RPBE run on Mg-doped Al Σ5 (310)[001] symmetric tilt grain boundary (fcc), A = 1.01 nm² per solute (remark: the same calculation in r2SCAN missed its lab check) finished: solute segregation energy to the lowest-energy site from a substitutional site in bulk Al (negative if bound) = -0.49 eV